Task: estimate the r²SCAN result for Ge substituting for Ga (GeGa) (site 2 of 6) in AlGa<sub>3</sub>P<sub>3</sub>Sb (space group P3m1) (1/18 substitution).
Answer: substitution energy E<sub>sub</sub> 1.36 eV

Task: estimate the HSE06 result for In substituting for Zn in LaZnSi (space group P63/mmc) (1 in 12).
Answer: substitution energy E<sub>sub</sub> 0.18 eV

Task: estimate the TM result for Ir substituting for Si (IrSi) in C54 TiSi<sub>2</sub> (1/24 substitution) (remark: doubtful: it includes the strain energy of another functional's geometry).
Answer: substitution energy E<sub>sub</sub> 1.33 eV

Task: estimate the PBEsol result for P substituting for Se (next to 1 Ca, 4 Mg and 1 Mn) in CaMg2MnSe4 (space group Fmmm) (1 in 16).
Answer: substitution energy E<sub>sub</sub> 1.70 eV

Q: What does PBEsol give for Al substituting for Pd (AlPd) (site 1 of 4) in Pd<sub>20</sub>Te<sub>7</sub> (space group R-3) (1/20 substitution)?
A: The substitution energy E<sub>sub</sub> is -0.83 eV.

Q: What does r²SCAN give for Si substituting for Ge (SiGe) in A15 Cr<sub>3</sub>Ge (1/8 substitution)?
A: The substitution energy E<sub>sub</sub> is -0.96 eV.

Task: estimate the HSE06 result for Pd substituting for Au (PdAu) in Au<sub>12</sub>Ge (space group Im-3) (1/24 substitution).
Answer: substitution energy E<sub>sub</sub> -0.61 eV

Q: What does HSE06 give for Sr substituting for La in tetragonal LaVO4 (space group I41/amd) (1 in 6)?
A: The substitution energy E<sub>sub</sub> is 5.32 eV.